Simulation summary

crystal & case & method & remark & initial-state C 1s core-level binding energy shift relative to the pristine crystal for an atom 2.7 Å from the defect center [eV] & initial-state C 1s core-level binding energy shift relative to the pristine crystal for an atom 2.8 Å from the defect center [eV] & initial-state C 1s core-level binding-energy shift relative to the perfect crystal, averaged over 2 atoms 2.9 Å from the defect center [eV] & initial-state C 1s core-level binding-energy shift relative to the perfect crystal, averaged over 2 atoms 3.5 Å from the defect center [eV] & initial-state C 1s core-level binding-energy shift relative to the perfect crystal, averaged over 2 atoms 4.0 Å from the defect center [eV] & initial-state C 1s core-level binding energy shift relative to the pristine crystal for an atom 4.2 Å from the defect center [eV] \\
\hline
4H-silicon carbide & Si–B complex ($\mathrm{Si_{C}}$–$\mathrm{B_{C}}$), 4H phase, q = +1, C lattice site with 4 C–Si distances of 1.89 Å & r2SCAN & such values missed their lab check & 0.18 & 0.23 & 0.58 & 0.29 & 0.23 & 0.46 \\